First-principles data

With r2SCAN+rVV10, we obtain for cubic HgIn₂Bi (Fm3̄m) a mean Bader basin volume (Hg) of 28.3 Å³, a mean Bader basin volume (In) of 25.0 Å³ and a mean Bader basin volume (Bi) of 32.4 Å³.

With r2SCAN, we obtain for Sr5Mg4In (P4/mmm) a states at the Fermi level per eV per atom of its element (Sr 4d) of 0.92, a states at the Fermi level per eV per atom of its element (In 5s) of 0.028 and a states at the Fermi level per eV per atom of its element (In 5p) of 0.77.